| formula | space group | case | theory | remark | result |
|---|---|---|---|---|---|
| alpha-Hf | - | - | DFT (PBEsol) | - | density of states within about 0.2 eV of the Fermi level 0.795 states/eV per atom; mean Fermi velocity 3.534 10⁵ m/s; Drude plasma energy (mean over directions) 4.263 eV; Drude plasma energy (in the basal plane) 4.179 eV; Drude plasma energy (along c) 4.426 eV; resistivity times mean free path, ρλ (mean over directions) 13.52 10⁻¹⁶ Ω m² |
| NbZrPb2O6 | P4/mmm | pressure: 10 GPa | DFT (r2SCAN) | - | density of states within about 0.2 eV of the Fermi level 0.337 states/eV per atom |
| Ta3Al5 | Pmmm | - | LAK | - | density of states within about 0.2 eV of the Fermi level 0.422 states/eV per atom |
| Au2Li | P-3m1 | +3.6% equibiaxial strain in (0001), other strain components zero | DFT (PBE) | - | density of states within about 0.2 eV of the Fermi level 0.260 states/eV per atom; mean Fermi velocity 11.58 10⁵ m/s |
| CuAgPd2 | Fm-3m | - | DFT (PBE) | doubtful | density of states within about 0.2 eV of the Fermi level 0.460 states/eV per atom |
| Hf3TiCN3 | P4mm | -1% biaxial strain in the (110) plane | DFT (r2SCAN) | - | density of states within about 0.2 eV of the Fermi level 0.303 states/eV per atom; energy relative to the unstrained cell 4.835 meV/atom; mean in-plane stress, positive in tension -6.791 GPa |
| rock salt AlAs | - | - | DFT (PBE) | - | density of states within about 0.2 eV of the Fermi level 0.418 states/eV per atom; mean Fermi velocity 7.399 10⁵ m/s; energy relative to the wurtzite structure 271.5 meV/atom |
| GeSi3C3Sn | P3m1 | - | GFN1-xTB (tight binding) | - | density of states within about 0.2 eV of the Fermi level 0.105 states/eV per atom |
| Cu2RhPt | R3m | - | DFT (PBEsol) | - | density of states within about 0.2 eV of the Fermi level 1.063 states/eV per atom; mean Fermi velocity 3.369 10⁵ m/s |
| NbSiC2 | P63mc | - | DFT-LDA | - | density of states within about 0.2 eV of the Fermi level 0.411 states/eV per atom |
| full-Heusler Ga2IrLi | - | - | DFT-LDA | - | density of states within about 0.2 eV of the Fermi level 0.380 states/eV per atom; mean Fermi velocity 8.262 10⁵ m/s; shear modulus (Hill average) 43.38 GPa; Young's modulus (Hill average) 118.7 GPa; elastic constant C11 167.7 GPa; elastic constant C12 141.4 GPa |
| MoPd2NiGe2 | P-4m2 | -1.6% biaxial strain in the (100) plane | DFT (PBEsol) | doubtful: the cells may differ in a second way, such as a distortion that only some of them made, so their differences needn't come from the stated change | density of states within about 0.2 eV of the Fermi level 0.989 states/eV per atom; energy relative to the unstrained cell 1.922 meV/atom |
| Sn4Ni | Ccce | - | DFT (PBEsol) | - | density of states within about 0.2 eV of the Fermi level 0.373 states/eV per atom |
| SnPb | R-3m | initial space group R3m | r2SCAN+rVV10 | doubtful | density of states within about 0.2 eV of the Fermi level 0.491 states/eV per atom; mean Fermi velocity 15.70 10⁵ m/s |
| MoV2HfN4 | P2/m | -2.4% equibiaxial strain in (001), other strain components zero | DFT (PBE) | - | density of states within about 0.2 eV of the Fermi level 0.350 states/eV per atom; energy relative to the unstrained cell 25.31 meV/atom; mean in-plane stress, positive in tension -17.82 GPa |
| Pb5C4Ge | R3m | - | DFT-LDA | - | density of states within about 0.2 eV of the Fermi level 0.185 states/eV per atom |